Simulation summary

## Ge–H bond oxidation by peracetic acid (PAA) in water for the Ge(GeH3)2(SiH3)-H cluster model of SiGe, 3 additional explicit water molecules, 1 M etchant, single-step oxidation
LC-ωPBE-D3(BJ)/SMD//B3LYP-D4 results
remark: this method missed its lab check; B3LYP-D4 and ωB97M-V disagree, so the saddle may be misplaced; ωB97M-V's barriers for Ge and SiGe are far above those from measured etch rates
maximum Gibbs energy rise from the reactants or any minimum to a later transition state at 25 °C: 138.8 kJ/mol
common logarithm of the transition-state theory (TST) rate per bond per second in 1 molar etchant at 25 °C: -11.5